When In2AlGaSe6 in P1 is calculated with TPSS (remark: doubtful: it includes the strain energy of another functional's geometry), the mixing enthalpy with respect to Cc InGaSe3 and Cc InAlSe3 is 0.373 meV atom⁻¹.